Computed values

gaseous Te(NEtMe)2⁺, doublet, cation of: bis(ethylmethylamido)tellurium
functional: ωB97X-D3(BJ)
remark: the ion is at best metastable
stockholder (Hirshfeld) charge on Te: 0.57 e
least positive Hirshfeld charge on one ethylmethylamido ligand: 0.12 e
most positive Hirshfeld charge on one ethylmethylamido ligand: 0.31 e
spin population (Hirshfeld) of the tellurium atom: 0.43
lowest Hirshfeld spin population on one ethylmethylamido ligand: 0.04
highest Hirshfeld spin population on one ethylmethylamido ligand: 0.53